formula; space group; system; functional; remark; calculated E_gap [eV]
Ge4SSeTe2; Pm; -1.5% biaxial strain in the (010) plane, other dimensions held; AM05; doubtful: the gap is so narrow that the bands may be crossed or inverted; 0.1